First-principles data

Within r2SCAN, CeIrPt2B [No. 99] is found to have a theoretical density of 15.33 g/cm³, an E_hull (compound itself excluded from the hull) of 23 meV atom⁻¹, an atomisation energy per atom of 6.60 eV per atom and a N(E_F) of 0.34 per eV per atom.

Within r2SCAN, LaIn2 [P6/mmm] is found to have a volume of 28 Å^3/atom.

PbGeMo2S6 [Pc] was studied in r²SCAN+rVV10, where its magnetization M equals 0.0 μ_B/atom.

Within r2SCAN, Cs3AcF6 [No. 148] is found to have a theoretical density of 4.25 g/cm³, an E_hull (compound itself excluded from the hull) of 57 meV atom⁻¹ and an atomisation energy per atom of 4.58 eV per atom.

Within r²SCAN+rVV10, KSr2Cl5 [No. 140] is found to have a volume of 27 Å^3/atom.

Within r2SCAN, Ta2CuBe3 [No. 166] is found to have a largest site-resolved magnetic moment of 0.16 μB, a spontaneous magnetization of 0.08 T, an abs((N_↑ − N_↓)/(N_↑ + N_↓)) at E_F of 55 % and a ferromagnetic stabilization energy relative to the lowest competing magnetic order of 3 meV per magnetic atom.

Within r2SCAN, LiAuSn [No. 216] is found to have a theoretical density of 8.46 g/cm³, an E_hull (compound itself excluded from the hull) of 13 meV atom⁻¹, an atomisation energy per atom of 3.17 eV per atom and a N(E_F) of 0.40 per eV per atom.

Within r²SCAN+rVV10, Rb3AgSnO5 [P-1] is found to have a theoretical density of 4.73 g/cm³, an E_hull (compound itself excluded from the hull) of 41 meV atom⁻¹ and an atomisation energy per atom of 3.70 eV per atom.

Within r2SCAN, MnCoIrSi [P42/mmc] is found to have a volume of 12 Å^3/atom.

RbLa2CuS6 [No. 15] was studied in HSE06, where its theoretical E_g^dir equals 2.46 eV.

Li2Pd2Sn [No. 160] (compare: mixture) was studied in RPBE, where its RPBE equilibrium volume equals 16.33 Å^3/atom and its energy of formation E_f at the RPBE level equals -0.551 eV per atom.

Within HSE06, CsCuCl2 [No. 154] is found to have a theoretical band-gap energy of 3.5 eV.

KZnSb5O12 [No. 12] was studied in r2SCAN, where its volume equals 15 Å^3/atom.

Within PBE, NiFe2F8 [Immm] is found to have a formation energy of -2.0 eV per atom.

Mg2NiZn [No. 12] was studied in r2SCAN, where its magnetization M equals 0.0 μ_B/atom.

Within r²SCANh, GaAlS3 [No. 9] is found to have a theoretical band-gap energy of 3.4 eV.